{"formula": "surface-bound HCl on silicon-terminated C54-TiSi2(111)", "xc": "rev-vdW-DF2", "ΔZPE of adsorption [eV]": 0.02, "Bader charge on the adsorbate (net) [e]": -0.08, "ΔΦ (after minus before adsorption) at one adsorbate per 1.36 nm² [eV]": 0.26, "highest harmonic wavenumber of the adsorbate [1/cm]": 2537}
{"formula": "Si2H6 on the Si-terminated (10-12) surface of TaSi2", "xc": "rev-vdW-DF2", "remark": "an adsorbate has partly split", "ΔZPE of adsorption [eV]": 0, "Bader charge on the adsorbate (net) [e]": -0.81, "ΔΦ (after minus before adsorption) at one adsorbate per 1.53 nm² [eV]": -0.23, "highest harmonic wavenumber of the adsorbate [1/cm]": 2120}
{"formula": "CH3C(CH2)OH adsorbed on the Ru(0001) surface", "xc": "rev-vdW-DF2", "ΔZPE of adsorption [eV]": -0.03, "Bader charge on the adsorbate (net) [e]": -0.27, "ΔΦ (after minus before adsorption) at one adsorbate per 1.02 nm² [eV]": -0.87, "highest harmonic wavenumber of the adsorbate [1/cm]": 3487}